Calculated properties

Calculations on the reaction Si-C + H2S → Si-SH + H-C of one molecule with one Si-C bond in hydrogen-free a-SiOC containing 9 at.% carbon (Si42C10O64 cell) (at one 1.97 Å bond picked for a low product, with the attacked Si bonded to 3 O and 1 C, and the leaving C to 4 Si at angles of 100°, 110° and 111° to the bond, at the transition state) with r2SCAN+rVV10 (remark: the glass is a bond-switching model; the highest of 2 saddles) yield an imaginary wavenumber with the rest of the glass held still of 249 cm-1, a distance from the attacked Si to the leaving C of 2.29 Å, a distance from the attacked Si to the molecule's S of 2.33 Å, a distance from the molecule's S to the transferred H of 1.80 Å and a distance from the leaving C to the transferred H of 3.18 Å.
With r2SCAN+rVV10, we obtain for the reaction Si-N + HBr → Si-Br + H-N of one molecule with one Si-N bond in amorphous Hf2Si2O5N2 (at one 1.75 Å bond picked for a low transition state and as typical, with the attacked Si bonded to 2 O and 2 N, and the leaving N to 3 Si at angles of 110° and 120° to the bond, at the transition state) (remark: a learned potential made the glass; other bonds change too; the attacked bond doesn't fully break; a higher saddle may lie on the way) an imaginary wavenumber with the rest of the glass held still of 727 cm-1, a distance from the attacked Si to the leaving N of 1.79 Å, a distance from the attacked Si to the molecule's Br of 3.27 Å, a distance from the molecule's Br to the transferred H of 1.65 Å and a distance from the leaving N to the transferred H of 1.47 Å.
With r2SCAN+rVV10, we obtain for the reaction Al-N + H2 → Al-H + H-N of one molecule with one Al-N bond in Al3O3N glass (at one 1.85 Å bond picked as typical, with the attacked Al bonded to 2 O and 2 N, and the leaving N to 4 Al at angles of 85°, 107° and 125° to the bond, at the transition state) (remark: a learned potential made the glass; other bonds change too; the attacked bond doesn't fully break) an imaginary wavenumber with the rest of the glass held still of 300 cm-1, a distance from the attacked Al to the leaving N of 2.01 Å, a distance from the attacked Al to the molecule's attacking H of 2.29 Å, a distance from the molecule's attacking H to the transferred H of 1.12 Å and a distance from the leaving N to the transferred H of 1.19 Å.